AM05 gives Mg2SeTe (space group R3m) a formation energy of -0.98 eV/atom.

DFT (LDA) gives InZnCuSb2 (space group Pmmm, orthorhombic) (remark: doubtful: it includes the strain energy of another functional's geometry) a formation energy of 0.28 eV/atom.

DFT (LDA) gives ZnCuO2 (space group P3m1, trigonal) (remark: doubtful: it includes the strain energy of another functional's geometry) a formation energy of -1.17 eV/atom.

PBE+D3(BJ) gives Nb2SeTe3 (space group P3m1, trigonal) a formation energy of -0.52 eV/atom.

PBE+U gives V2FeKO7 (space group P2/c, monoclinic) a formation energy of -2.21 eV/atom.

optB86b-vdW predicts that SnCSi14 (space group P-42m, tetragonal) (remark: doubtful: it includes the strain energy of another functional's geometry) has a formation energy of 0.11 eV/atom.

DFT-r2SCAN predicts that CuRh (space group P-6m2, hexagonal) (remark: doubtful: it includes the strain energy of another functional's geometry) has a formation energy of 0.09 eV/atom.

PBE+D3(BJ) predicts that AsCl5 (space group P21/c, monoclinic) has a formation energy of -0.55 eV/atom.

DFT-PBE predicts that CdAl2Se4 (space group Fd-3m) has a formation energy of -0.77 eV/atom.

DFT-PBE gives MoWTe4 (space group P-6m2) (remark: doubtful: it includes the strain energy of another functional's geometry) a formation energy of -0.16 eV/atom.

rSCAN gives W2TaN3 (space group R32, rhombohedral) a formation energy of -0.61 eV/atom.

DFT-PBEsol gives AlGaO3 (space group R32, rhombohedral) (R32 order with 71% unlike pairs) a formation energy of -2.54 eV/atom.